Task: estimate the SevenNet-l3i5 (machine-learned potential) result for tetragonal tantalum molybdenum nitride Ta<sub>3</sub>Mo<sub>3</sub>N<sub>4</sub> [P4mm].
Answer: E<sub>f</sub> -0.77 eV/atom

Task: estimate the DFT (r2SCAN) result for trigonal CGeSi<sub>2</sub> [P3m1].
Answer: a 3.452 Å and unit cell dimension c 5.896 Å

Q: What does revPBE give for a (11-20)-oriented surface of trigonal AsGaInN [P3m1] (3.8-Å-thick slab) (remark: doubtful: it includes the strain energy of another functional's geometry)?
A: The specific surface energy is 0.29 J m⁻².

Q: What does PW91 give for the (001) surface of Nb2VCN2 [I4/mmm] (20.0 Å film)?
A: The density of states within about 0.2 eV of the Fermi energy is 0.550 states/eV per atom.

Task: estimate the SevenNet-0 (machine-learned potential) result for a (001)-oriented surface of FeSi-type chromium monosilicide (6.8-Å-thick slab).
Answer: specific surface energy 1.89 J m⁻²

Task: estimate the DFT-PBE result for a (001)-oriented surface of monoclinic Ni<sub>3</sub>In<sub>2</sub>Bi<sub>2</sub> intermetallic [C2/m] (15.7-Å-thick slab).
Answer: vacuum work function 3.89 eV

Q: What does DFT-PBEsol give for hexagonal Ag<sub>3</sub>Cd intermetallic [P6<sub>3</sub>/mmc]?
A: The density of states within about 0.2 eV of the Fermi energy is 0.225 states/eV per atom.

Q: What does DFT-PBEsol give for monoclinic BaS<sub>3</sub>Se [P2<sub>1</sub>/m]?
A: The m<sub>e</sub>* is 0.41 m_e.

Q: What does DFT-PBE give for cubic strontium titanium tin oxide Sr<sub>2</sub>TiSnO<sub>6</sub> [Fm-3m]?
A: The calculated energy band gap is 3.05 eV.

Task: estimate the DFT (r2SCAN) result for neutral Ni<sub>i</sub> in tetragonal cobalt nickel silicide Co<sub>3</sub>NiSi<sub>8</sub> [I4/mmm] (24 atoms per supercell).
Answer: density of states within about 0.4 eV of the Fermi energy 0.212 states/eV per atom

Task: estimate the DFT (r2SCAN) result for HfZrS3Te [Cm] (remark: doubtful: the gap is so narrow that the bands may be crossed or inverted).
Answer: calculated energy band gap 0.04 eV

Q: What does SevenNet-0 (machine-learned potential) give for tetragonal RuNiAl<sub>2</sub> intermetallic [P4/mmm]?
A: The lowest optical-branch frequency at the BZ center (negative for an imaginary mode) is 117.1 1/cm.